DFT results

Within DFT (r2SCAN), GaZr3N5 [P2_1/m] (spin polarisation off) is found to have a density of 5.88 g/cm³ and an E_coh per atom of 6.37 eV/atom.